Relaxed structures from a DFT study of the reaction Sb(CH3)3(g) → Sb(CH3)2* + CH3* (dissociative adsorption; Sb(CH3)2 goes to the As atom and CH3 to the Ga atom) at two top atoms that face each other across a trough (bare Ga and bare As) on clean GaAs(110)

They can include metastable forms and reference structures, such as a clean host or a free molecule. Learned potentials proposed many of the starting structures, and made any amorphous part.

A slab (As30C3Ga30H21Sb), relaxed in r2SCAN+rVV10 with the first 24 atoms held:
85
Lattice="11.9806 0 0 0 11.2954 0 0 0 27.5" pbc="T T F"
H 0 0.529 6.033
H 3.994 0.529 6.033
H 7.987 0.529 6.033
H 1.997 3.73 6
H 5.99 3.73 6
H 9.984 3.73 6
H 0 6.176 6.033
H 3.994 6.176 6.033
H 7.987 6.176 6.033
H 1.997 9.378 6
H 5.99 9.378 6
H 9.984 9.378 6
As 0 1.412 7.282
As 3.994 1.412 7.282
As 7.987 1.412 7.282
Ga 1.997 2.824 7.282
Ga 5.99 2.824 7.282
Ga 9.984 2.824 7.282
As 0 7.06 7.282
As 3.994 7.06 7.282
As 7.987 7.06 7.282
Ga 1.997 8.472 7.282
Ga 5.99 8.472 7.282
Ga 9.984 8.472 7.282
Ga 3.992 5.571 9.241
Ga 7.991 5.57 9.24
Ga 11.978 5.57 9.238
Ga 0.002 11.224 9.247
Ga 3.994 11.223 9.244
Ga 7.986 11.222 9.241
As 1.996 4.16 9.293
As 5.99 4.162 9.294
As 9.984 4.155 9.295
As 1.998 9.81 9.292
As 5.989 9.809 9.29
As 9.984 9.812 9.29
As 0.002 1.319 11.272
As 3.995 1.317 11.271
As 7.988 1.318 11.261
Ga 1.998 2.74 11.264
Ga 5.992 2.74 11.264
Ga 9.985 2.737 11.268
As 0 6.962 11.261
As 3.989 6.958 11.268
As 7.987 6.968 11.261
Ga 1.995 8.386 11.26
Ga 5.984 8.379 11.251
Ga 9.988 8.389 11.255
As 5.993 9.815 13.239
As 9.992 9.839 13.24
As 1.993 4.168 13.265
As 5.998 4.167 13.269
As 9.982 4.153 13.252
Ga 3.996 5.58 13.329
Ga 8.006 5.584 13.311
Ga 11.966 5.581 13.314
As 1.987 9.828 13.252
Ga 3.992 11.232 13.328
Ga 7.985 11.244 13.318
Ga 11.979 11.275 13.357
Ga 1.981 2.335 14.839
Ga 5.988 2.317 14.824
Ga 2.014 7.994 14.808
Ga 5.989 7.994 14.808
Ga 10.005 8.012 14.797
Ga 9.963 2.534 15.059
As 3.984 1.144 15.485
As 7.98 1.123 15.454
As 11.961 1.171 15.505
As 0.01 6.807 15.463
As 4.002 6.797 15.488
As 8.007 6.824 15.458
H 6.952 4.557 17.374
Sb 9.549 3.785 17.482
H 7.062 2.891 18.016
C 7.487 3.894 18.052
H 9.903 6.394 18.089
C 10.311 5.49 18.534
H 11.396 5.506 18.461
H 9.717 1.324 18.573
H 11.235 2.19 18.878
C 10.149 2.275 18.88
H 7.432 4.285 19.068
H 9.996 5.398 19.574
H 9.796 2.543 19.875
